Calculated properties

ZnInGaO<sub>4</sub> in R3m, iridium dopant on a gallium site (IrGa)
functional: HSE06
FWHM at 300 K of the luminescence from hole capture by a centre of charge 0: 0.59 eV

amorphous SiO2 with 4.1 OH per nm², ZrCl4 adsorbed, 1.45 nm² cell
functional: r2SCAN+rVV10
remark: not checked against measurements; one patch of a glass that a learned potential made; the slab has a lower form
molecular ΔE<sub>ads</sub> (negative for binding): -1.31 eV